## Zr2NiAsP in No. 194, (11-20) slab, film 5.7 angstroms in thickness
PBEsol results
DOS within ~0.2 eV of E_F: 0.679 states/eV per atom

## ZrTa2N in No. 129, (100) slab, film 6.6 angstroms in thickness
BEEF-vdW results
workfunction: 3.87 eV

## Sr3Ca3SnSi2 in No. 190
PET-MAD-S 1.6 (machine-learned potential) results
heat of formation: -0.60 eV atom⁻¹

## Ni3Ag3Sn2 in No. 166
r²SCAN results
V/N: 16.0 Å3/atom

## Fr2Zn2Te3 in No. 12, (010) slab, film 8.9 angstroms in thickness
PBEsol results
remark: doubtful: the cells may differ in a second way, such as a distortion that only some of them made, so their differences needn't come from the stated change
surface formation energy: 0.14 J/m2

## Rb2SbF5 in No. 63
LDA results
remark: doubtful
hole eff. mass (directional harmonic avg.): 7.990 m_0

## pyrite-type CdSe2, neutral vacancy on the Cd sublattice, Se-rich limit, 24-atom supercell
r²SCAN results
formation energy E_f: 1.12 eV

## CrRh3 in No. 221, (311) slab, film 4.5 angstroms in thickness
PBEsol results
surface formation energy: 2.83 J/m2